Within DFT-r2SCAN, cleavage on the (210) plane of Mo in Im-3m (remark: this method missed its lab check; r2SCAN probably overstates the clean faces' magnetism; leaves out plastic flow and lattice trapping) is found to have a minimum Griffith mode-I fracture toughness over crack-front directions of 1.52 MPa m^0.5 and an ideally brittle (Griffith) mode I toughness, maximised over crack front orientation of 1.56 MPa m^0.5.
Within DFT-r2SCAN, mode I cleavage on (001) in Bi$_2$O$_2$Se in I4/mmm (anti-ThCr2Si2-type structure) (remark: this method missed its lab check; the clean faces are a reconstruction, which may need heat to form; may depend on the slab's thickness; leaves out plastic flow and lattice trapping) is found to have a minimum Griffith mode-I fracture toughness over crack-front directions of 0.236 MPa m^0.5 and an ideally brittle (Griffith) mode I toughness, maximised over crack front orientation of 0.238 MPa m^0.5.
Mode I cleavage on (100) in Cu$_3$Pd intermetallic in Pm$\bar{3}$m (ordered fcc (L1₂)) was studied in DFT-r2SCAN (remark: this method missed its lab check; leaves out plastic flow and lattice trapping), where its minimum Griffith mode-I fracture toughness over crack-front directions equals 0.72 MPa m^0.5 and its ideally brittle (Griffith) mode I toughness, maximised over crack front orientation equals 0.76 MPa m^0.5.